Within r²SCAN, Si-doped Σ11 (113)[1-10] symmetric tilt grain boundary in bcc Mo (one solute atom per 0.99 nm²) (remark: only its sign was checked against measurements) is found to have a Rice-Wang change in the work of separation per solute atom (negative if embrittling) (solute at its most stable site on either fracture surface) of -0.28 eV and a change in the work of separation per area (solute at its most stable site on either fracture surface) of -0.05 J/m².